{"compound": "SiMe3Cl adsorbed on fluorinated hexagonal La2O3(0001), with 15.0 F per nm²", "system": "molecular adsorbate, areal density 0.83 nm⁻²", "method": "r2SCAN+rVV10", "remark": "one of several forms of this termination; the surface is metastable, as it has a lower form", "shortest adsorbate–surface Cl–La distance [angstrom]": 3.10, "largest change in silicon-chlorine bond length on adsorption [angstrom]": 0.050}